First-principles data

FeAlO4 in I41md, #109 / OFR2 / average DOS within approximately ±0.4 eV of the Fermi level 0.253 states/eV per atom / highest spin magnetic moment among all atomic sites 2.093 μ_B
KRhSe2 in R-3m, #166, +1% strain applied along the [0001] axis / hybrid DFT (HSE06) / average lateral strain -0.190 %
AuAgPd2In2 in P3m1, #156, +1% isotropic strain within the (0001) plane / DFT-PBEsol / calculated bandgap 0.00 eV
Al2Co3 in R-3m, #166 / DFT-PBEsol / E_f -0.33 eV/atom